{"formula": "V3C2", "sg": "Cmcm", "case": "element: C, temperature: 1200, vacancies: 2", "xc": "PET-MAD, by classical dynamics", "remark": "an upper limit", "log₁₀ D*(C) (value or upper bound, 1200 K, 2% C vacancies, uMLIP MD) [cm²/s]": -7.96}